Simulation summary

| Crystal | Case | Theory | Remark | Gibbs free energy of the reactant complex relative to the separated reactants at 25 °C [kJ/mol] | Activation free energy from the separated reactants to the first transition state (Si–O bond formation) at 25 °C [kJ/mol] | G(adduct intermediate) − G(separated reactants) at 25 °C [kJ/mol] | Gibbs energy of the Si–N cleavage/H-transfer transition state TS2 at 25 °C relative to the reactants at infinite separation [kJ/mol] | Gibbs free energy of the product complex relative to the separated reactants at 25 °C [kJ/mol] |
|---|---|---|---|---|---|---|---|---|
| Si-N cleavage reaction in silicon nitride wet etching by aqueous OH⁻ (model cluster Si(NH₂)₃-NH₂) | no further explicit waters, etchant at 1 mol/L, associative path | PBE0-D3(BJ)/SMD//B3LYP-D4 | this method missed its lab check; with so few waters the separated reactants lie too high, so the etchant seems too reactive | 15.4 | 59.9 | 31.3 | 79.4 | -43.7 |